Crystal; Symmetry; System; Functional; Remark; Directionally averaged κL at 300 K from the r2SCAN phonon BTE with one element's mass altered [W m-1 K-1]; Largest eigenvalue of κ_lat (r2SCAN, phonon BTE, T = 300 K, one element's mass altered) [W m-1 K-1]; Smallest principal component of the lattice thermal conductivity tensor at 300 K from the Boltzmann transport equation with r²SCAN and a modified mass for one element [W m-1 K-1]; r2SCAN-BTE phonon thermal conductivity anisotropy factor (highest/lowest direction) at 300 K after changing the atomic mass of one element; Direction-averaged κL at 300 K without isotope scattering (r2SCAN phonon BTE, modified atomic mass for one element) [W m-1 K-1]; r2SCAN phonon thermal conductivity in the a direction at 300 K from Boltzmann transport theory with one element's mass artificially altered [W m-1 K-1]
Ba₂CrOsO₆; Fm3̄m, cubic; temperature: 300, mass of: Ba, mass: 40.0; Boltzmann equation in r²SCAN, with Ba's mass set to 40; without scattering by spins; 11.49; 11.49; 11.49; 1.00; 11.60; 11.49